Simulation summary

RPBE//r²SCAN+rVV10 run on NiAl(110) with 4.3 Br per nm² on its terrace, etch step *AlBr + *Br → AlBr2(g) (the Al is an adatom, and takes Br from the terrace), 0.92 nm² cell (remark: not checked against measurements; the open-shell product is less sure) finished: E_a,overall (largest rise from any state to a later one, incl. desorption) = 2.26 eV